{"compound": "ZrCo₂Ag", "space_group": "P4/mmm", "method": "r²SCAN", "magnetization M [Bohr magnetons per atom]": 0.21}
{"compound": "Mn₂GeSe₅", "space_group": "P1̄", "method": "r2SCAN+rVV10", "maximum local moment m_max [μB]": 3.95, "net magnetization [T]": 0.52, "magnitude of the spin polarisation P at the Fermi energy [%]": 88, "energetic preference for ferromagnetism over the lowest-lying alternative ordering [meV per magnetic atom]": 20}
{"compound": "Ta₂Co₃Ni(101̄7)", "space_group": "R3̄m", "method": "r²SCAN", "surface energy per unit area [J m⁻²]": 2.85}
{"compound": "Cu₂CoSiTe₄", "space_group": "I4̄2m", "method": "r²SCAN", "formation energy from the elements [eV/atom]": -0.10}
{"compound": "Cu₂NbO₃", "space_group": "P1̄", "method": "r²SCAN", "average volume per atom [A^3/atom]": 13.2}
{"compound": "Li₂MgTi₃Sb₂Te₃", "space_group": "R3m", "method": "r²SCAN", "formation energy from the elements [eV/atom]": -0.77}
{"compound": "Be₄P₂S", "space_group": "R3̄m", "method": "r2SCAN+rVV10", "formation energy from the elements [eV/atom]": -0.30}
{"compound": "CaMnAl₂O₆", "space_group": "R3̄m", "method": "r2SCAN+U", "remark": "the magnetic order is undecided", "maximum local moment m_max [μB]": 2.97, "net magnetization [T]": 0.30, "magnitude of the spin polarisation P at the Fermi energy [%]": 53, "energetic preference for ferromagnetism over the lowest-lying alternative ordering [meV per magnetic atom]": 0.0}
{"compound": "VO2(M1)", "space_group": "P21/c", "method": "r2SCAN+U", "computed E_g^dir [eV]": 0.62}
{"compound": "InGe₂", "space_group": "P3̄", "method": "r²SCAN", "formation energy from the elements [eV/atom]": 0.03}
{"compound": "LiMn₂FeO₄", "space_group": "I4̄2m", "method": "r2SCAN+U", "average volume per atom [A^3/atom]": 12.2}
{"compound": "Mg2SiO4", "space_group": "Fd-3m", "measured": "Mg2SiO4 (forsterite, Pnma): band gap = 8.4 eV (single crystal)", "method": "GW (G0W0 from r2SCAN)", "computed bandgap energy [eV]": 8.64}